Computed values

HSE06 ΔSCF predicts that a Si atom (bonded to 1 H at 1.79 Å and 3 C at 1.83 to 1.86 Å; bonded to the added H; 3.9 Å into the 4H-SiC from the interface) at interstitial H (charge +1; 3.3 Å into the 4H-SiC from the interface) in a stack of nitrided SiO2 on 4H-SiC(11-20) (remark: atoms' shifts narrowly missed their lab check; one small model of the interface; the frozen core made Si's shifts 12% too large in test molecules) has a Si 2p binding energy shift with respect to the average in the interior of defect-free 4H-SiC of 1.20 eV. DFT-HSE06 gives Si on Al's site next to a vacancy of Al in zinc-blende AlAs (space group F-43m) (in its lowest form at each charge) (remark: not checked against measurements) a lowest principal value of the defect elastic dipole, q = -2, Fermi energy at the valence-band maximum (expansion positive) of -8.2 eV, an intermediate principal value of the force dipole tensor (elastic dipole, positive for dilation of the crystal) in the -2 charge state, EF at the valence band top of -7.7 eV and an elastic dipole tensor, max. principal value (q = -2, EF at VBM, > 0 for expansion) of -6.9 eV. binary-encounter-Bethe (BEB) theory on G0W0 levels//ωB97X-D3(BJ) gives gaseous Pt(MeCp)HMe2 (name: hydridodimethyl(methylcyclopentadienyl)platinum) (remark: not checked against measurements) a total electron ionization cross section at 10 eV of 0.760 Å², a total electron ionization cross section at 12 eV of 2.25 Å², a total electron ionization cross section at 15 eV of 5.59 Å², a total electron ionization cross section at 20 eV of 12.2 Å², a total electron ionization cross section at 30 eV of 21.4 Å² and a total electron ionization cross section at 50 eV of 28.4 Å². rev-vdW-DF2 + harmonic transition-state theory predicts that inward migration of O at the NiAl(100) surface with Al termination (the most weakly bound atom of an adsorbed layer of 10.6 O atoms/nm² (7 per cell), with the others left on the surface, from its most stable site on the surface to that up to 2.15 Å deep) (remark: not checked against measurements; the layer reconstructs the surface, and other reconstructions may be lower; metastable, as a structure with a displaced host atom lies lower; a whole plane shifted sideways, so it may depend on the slab's size; rough, as the saddle is mainly a motion of other atoms; the saddle leads to a state with a displaced host atom) has a log₁₀ rate constant (s⁻¹) at 200 °C of -2.9, a log₁₀ rate constant (s⁻¹) at 300 °C of -0.1 and a log₁₀ rate constant (s⁻¹) at 400 °C of 1.8.